DFT results

SG4 run on C7H5F2NO [P21], at 6 GPa finished: theoretical smallest direct gap = 3.407 eV
BEEF-vdW run on Ca3Fe2O4Cl2 [No. 139] finished: total magnetic moment per atom = 0.6 μB per atom